DFT results

compound & symmetry & case & functional & remark & result \\
\hline
X1-lanthanum oxyorthosilicate & - & substitutional arsenic on the silicon site, in the growth regime where the defect forms most readily & r2SCAN with HSE06 band edges & - & defect formation energy at mid-gap 0.53 eV \\
zinc oxide (0001)/strontium monogermanide interface & - & - & r2SCAN meta-GGA & - & specific interfacial energy -1.05 J/m2 \\
GaIr$_2$LaSi & I4mm, no. 107 & - & r2SCAN meta-GGA & - & principal EFG component V$_{zz}$ at the Ir site -4.81 ×10²¹ V/m²; EFG asymmetry parameter η at the Ir site 0.64 \\
PtCe & Cmcm, no. 63 & - & r2SCAN meta-GGA & - & ⟨V$_{Bader}$⟩(Ce) 20.6 Å³; ⟨V$_{Bader}$⟩(Pt) 27.6 Å³ \\
CoFeCr4S8 & F-43m & - & r2SCAN meta-GGA & - & mean Bader effective charge Q$_B$ of Co 0.95 e; mean Bader effective charge Q$_B$ of Fe 1.11 e; mean Bader effective charge Q$_B$ of Cr 1.42 e; mean Bader effective charge Q$_B$ of S -0.97 e \\
GaCdON & Pca2$_1$, no. 29 & vacancy on the oxygen sublattice, atomic chemical potentials pinned by the products of host decomposition & r2SCAN with HSE06 band edges & further charges may be stable & defect formation energy ΔH$_D$,q (q = +1, E$_F$ = E$_V$) 0.05 eV; defect formation energy ΔH$_D$,q (q = 0, E$_F$ = E$_V$) 0.99 eV \\
Pt$_3$Mg$_2$O$_8$ & C2/m, no. 12 & native platinum interstitial & r2SCAN with HSE06 band edges & - & charge-state transition level (0/-) under the CBM 1.06 eV \\
CaSb$_2$Te$_4$ & R-3m, no. 166 & electron carriers & HSE06 + SOC & - & maximum PF/τ at 300 K 2.8 ×10¹⁰ W/(m K² s); maximum PF/τ at 600 K 9.2 ×10¹⁰ W/(m K² s); maximum PF/τ at 900 K 20 ×10¹⁰ W/(m K² s) \\